Calculated properties

MgPd (P4/mmm) by r2SCAN -> bulk modulus 105 GPa
SrNi₂Si (Pmmn) by r2SCAN+rVV10 -> density 5.34 g/cm³, energy above competing phases -46 meV/atom, cohesive energy 4.64 eV/atom, states at Fermi level 0.31 per eV per atom
RbTaS₅ (P2₁/c) by r2SCANh -> electronic permittivity 4.88, lowest optical vibration at Γ 16 cm⁻¹, highest vibration at Γ, with the longitudinal shift 535 cm⁻¹
CaLaGa3S7 (P21), (11-1) surface by r2SCAN+rVV10 -> surface energy 0.63 J/m²